Computed values

| Compound | Symmetry | Case | Functional | Result |
|---|---|---|---|---|
| Cs8In6Si7O26 | P1 | - | r2SCANh | volume 16.9 Å³ per atom |
| FeVO3 | R32 | - | r2SCAN+U | formation energy -2.09 eV per atom |
| Pd2Cu12Bi3 | No. 5 | nonmagnetic calculation | r2SCAN+rVV10 | density 10.11 g/cm³; cohesive energy 3.87 eV/atom; states at Fermi level 0.347 per eV per atom |
| L10 FePt | - | - | PBEsol with spin-orbit coupling in second variation | orbital moment of the most magnetic atom in PBEsol 0.065 μB |